Computed values

[DLPNO-CCSD(T)/CBS//B3LYP-D4 plus ωB97M-V/SMD solvation] aqueous cleavage of the Si-N bond of Si(SiH3)(NH2)2-NHSiH3 (a cluster model of silicon-rich nitride) by F⁻, extra explicit waters: 3, etchant: 1 M, mechanism: associative (remark: this method missed its lab check; the vibrations don't confirm a saddle; ωB97M-V's Si-N barriers are far below those from measured etch rates): free energy of activation ΔG_act (25 °C, max. rise from reactants or any prior minimum) = 84.4 kJ/mol, common logarithm of the transition-state theory (TST) rate per bond per second in 1 molar etchant at 25 °C = -2.0
[HSE06 (partly with r2SCAN force constants) + T-matrix] β-SiC, H_C, in the q = +3 charge state (remark: not checked against measurements; the defect's scattering is probably a little low; a weak resonance can come from the cell's size; from a small supercell, whose images affect the defect strongly; rough, as an atom is too loosely held to be harmonic): ν_res for phonon scattering = 4.6 THz
[LAK on r2SCAN geometries] am-InGaZnO4, H atom (neighbours Zn at 1.78 Å (which has 4 O); nearest O at 2.42 and 2.59 Å) with the most spin in its sphere at interstitial H (charge 0; as H on metal; nearest metals Zn at 1.8 Å, Zn at 2.7 Å, Ga at 3.0 Å, Ga at 3.3 Å and Ga at 3.3 Å) (remark: a learned potential made the glass; this form is never the stable one in HSE06): s-projected atomic spin population (PAW sphere) = 0.290 electrons
[r2SCAN+rVV10] (In, Ta) co-doped monoclinic ZrO2 (P21/c) with 3.12% In and 3.12% Ta on the cation sites, fully relaxed Zr30InTaO64 supercell, one special quasi-random structure: effective coordination number of O = 3.4, average bond length l_av of O = 2.140 Å
[HSE06+rVV10 on r2SCAN+rVV10 geometries] In single atom on pristine 1H-phase MoTe2 monolayer, free-standing, landing site, 63 atoms in the sheet supercell: energy of the highest occupied state referenced to the atom-side vacuum level = -4.00 eV, E_LUMO vs. vacuum level on the side with the atom = -3.48 eV
[r2SCAN meta-GGA] amorphous mixed oxide of indium, gallium and zinc in the atomic proportions 1:1:2, O atom (bonded to 1 In, 1 Ga and 2 Zn; to 1 In, 1 Ga and 1 Zn without the defect; 3.54 Å from the defect) at an O vacancy holding one H (charge -1; as H on metal; the missing O was bonded to 2 In and 2 Zn; nearest metals Zn at 1.6 Å, In at 1.9 Å, Zn at 2.3 Å, In at 2.8 Å and Zn at 3.5 Å) (remark: such values missed their lab check; a learned potential made the glass; metals trap two of the electrons, and in HSE06 such forms are almost never as stable as charge +1): C_Q (e²qQ/h) of ¹⁷O = -1.09 MHz, asymmetry parameter η of the electric field gradient tensor = 0.80
[RPBE//r2SCAN+rVV10] bare Mo(110), CF3COOH adsorbed, 1.12 nm² cell (remark: not checked against measurements): molecular adsorption energy (negative if bound) = -0.84 eV
[RPBE//rev-vdW-DF2] the reaction CH2OH* → HCHO* + H* on Co/Si-terminated CoSi(100): activation energy from the adsorbed reactant = 0.74 eV
[HSE06 on r2SCAN+rVV10 geometries] 4-layer stack of H-MoTe2 in AbA CaC AbA BaB stacking, stacking notation starts at the bottom, capitals mark anions (remark: not checked against measurements): valence-band maximum (VBM) at Γ vs. vacuum above the slab = -5.163 eV, VBM weight on layer 1 from the bottom = 5 %, VBM weight on layer 2 from the bottom = 26 %, VBM weight on layer 3 from the bottom = 50 %, VBM weight on layer 4 from the bottom = 18 %, conduction band minimum at 0.60 of the way along Γ–K relative to the top vacuum level = -3.817 eV
[binary-encounter-Bethe (BEB) theory on Hartree-Fock orbitals with an ωB97M-V threshold] gaseous Ru(CO)4(OH2), name: aquatetracarbonylruthenium (remark: not checked against measurements; Hartree-Fock's electronic state may differ from DFT's): Maxwellian electron-impact ionization rate coefficient at T_e = 2 eV = 6.3e-16 m³/s, Maxwellian electron-impact ionization rate coefficient at T_e = 3 eV = 3.8e-15 m³/s, Maxwellian electron-impact ionization rate coefficient at T_e = 5 eV = 2.1e-14 m³/s, Maxwellian electron-impact ionization rate coefficient at T_e = 10 eV = 1e-13 m³/s
[r2SCAN+rVV10] SrTiO3/CaZrO3 superlattice (perovskite structure, (111) orientation), 3 and 1 cation planes in turn, stress-free, space group R3 (remark: not checked against measurements): mean distance between strontium and its coordinating neighbours = 2.717 Å, shortest Sr bond length = 2.526 Å, effective coordination number of Sr = 10.4, maximum deviation of strontium from its ideal crystallographic position = 0.15 Å, mean distance between calcium and its coordinating neighbours = 2.442 Å, shortest Ca bond length = 2.381 Å
[r2SCAN meta-GGA] α-quartz SiO2, C_Si–Na_i, charge +1, C1 symmetry, local vibrational mode: the 5th highest of 5, in a phonon gap (remark: its lab check passed, but had no case like this; may lie within the host's longitudinal optical band): ¹²C→¹³C isotope shift of the harmonic frequency for the defect's C atom = -6.2 cm-1
[rev-vdW-DF2] one Ta atom filling a single Ir vacancy 4.4 Å beneath the Al/Ir-terminated (110) facet of IrAl: Δz of Ta from the topmost clean-surface atoms (positive outward) = -4.26 Å, distance of Ta from the ideal lattice position = 0.17 Å, shortest d(Ta–Al) = 2.72 Å, shortest d(Ta–Ir) = 2.81 Å, net Bader charge of Ta = 0.48 e, maximum host-atom displacement = 0.23 Å
[PBE0-D3(BJ)] gas-phase reaction AlEt3(NH3) → AlEt3 + NH3: reactant Al-N distance to the leaving group = 2.071 Å, total Wiberg-Mayer bond order to the dissociating ligand = 0.40, k_rel (relaxed force constant) of the bond undergoing dissociation = 99 N/m, Σq_Bader over the atoms of the leaving ligand, reactant state = 0.02 e, vertical electronic dissociation energy (unrelaxed fragments) = 132 kJ/mol
[r2SCAN-D4//PBE0-D3(BJ)] gas-phase reaction [AlCl2(SMe)]2 → 2 AlCl2(SMe) (remark: not checked against measurements): ΔH_diss(298 K) = 206.4 kJ/mol
[HSE06 on r2SCAN geometries] a-In-Ga-O (cation ratio In:Ga = 1:5), Ga atom (neighbours O at 1.83, 1.84 and 1.93 Å; H at 1.63 Å; nearest metal In at 2.93 Å; 1.63 Å from the defect) at an O vacancy holding one H (charge 0; as H on metal; the missing O was bonded to 1 In and 2 Ga; nearest metals In at 1.9 Å, Ga at 2.0 Å, Ga at 2.3 Å, Ga at 3.2 Å and Ga at 3.6 Å) (remark: not checked against measurements; a learned potential made the glass; this method's Ga and In couplings were 30 to 70% too small in two measured radicals; the isotropic part lacks core polarization; this form is never the stable one in HSE06): isotropic hyperfine parameter for ⁶⁹Ga = 470 MHz, principal hyperfine parameter A_ii(⁶⁹Ga), smallest by absolute value = 443 MHz, principal ⁶⁹Ga hyperfine coupling constant of intermediate magnitude = 444 MHz, principal ⁶⁹Ga HFCC (largest in magnitude) = 525 MHz